First-principles data

Compound, Symmetry, Method, Remark, ΔH_mix relative to ScAuAg (I4mm) and ScPdAg (I4mm) [meV per atom]
Sc4Pd3AuAg4, Imm2, LAK, doubtful: it includes the strain energy of another functional's geometry, -1.870